1. near-interface dangling-bond defect on a C atom bonded to three Si atoms, in SiO2 on the polar (0001)/(000-1) surfaces of 4H-SiC, 0.8 Å into the 4H-SiC from interface 2, the C face, (000-1), of 4H-SiC against SiO2, total charge +1, reaction: C-H → bare C + H in a nearby bond: r²SCAN (remark: one path at one site in one model; the products have a lower arrangement; the same calculation in HSE06 missed its lab check) energy of the final state relative to the neutral passivated site alone and a hole at the valence edge of 4H-SiC 2.75 eV